DFT results

formula & case & method & remark & Bader charge of C (ground state) [e] & Bader charge of C (with the core hole, counting its charge) [e] & adsorbate's gain of Bader electrons with the core hole (which overstates the charge transfer) \\
\hline
α-cristobalite SiO2(101) slab terminated by 2.4 Me3SiO and 2.4 OH groups per nm² of surface & C atom (in a molecule with no bond to the surface; bonded to H and 2 C) of intact adsorbed 2,2,6,6-tetramethyl-3,5-heptanedione (enol), 0.61 nm⁻² coverage & r2SCAN on r2SCAN+rVV10 geometries & one of several forms of this termination & -0.07 & -1.27 & 0.06 \\